Computed values

## La2Rh3IrGe4 (space group P-4m2), (001) slab, terminated by a half-occupied layer of La over Ge
r2SCAN results
E_vac − E_F: 2.18 eV